formula, space group, system, theory, remark, formation energy from the elements [eV/atom]
monoclinic CsGeH, "P2₁/m, no. 11", -, GGA-PBEsol, -, -0.20
orthorhombic Pb₅S₃Se₂, "Immm, no. 71", -, r²SCAN, doubtful: it includes the strain energy of another functional's geometry, -0.67
monoclinic Cu₂WSe₅, "C2/m, no. 12", -, optB88-vdW, doubtful: it includes the strain energy of another functional's geometry, -0.01
CdSbSe2Cl, C2/m, -, HSE, -, -0.64
Cs2Cu2SnTe4, C222, -, GGA-PBEsol, -, -0.45
MnFe4Co2Pd, P42/mmc, -, GGA-PBEsol, -, 0.12
orthorhombic La₃Co₂Sn₇, "Cmmm, no. 65", -, GAM, doubtful: it includes the strain energy of another functional's geometry, -0.38
rhombohedral In₇P₄As₃, "R3m, no. 160", ordered R3m structure with 29% unlike-atom pairs, SevenNet-l3i5 (machine-learned potential), -, -0.22
trigonal NbMo₃Se₂Te₆, "P3m1, no. 156", -, vdW-DF2, -, -0.29
tetragonal Ba₂Pt₂Pd₂P₃, "I4̄m2, no. 119", -, OFR2, -, -0.91
WRe2S6, P-6m2, -, rev-vdW-DF2, -, -0.57
hexagonal ZrAuGa, "P6₃/mmc, no. 194", -, revTPSS, doubtful: it includes the strain energy of another functional's geometry, -0.64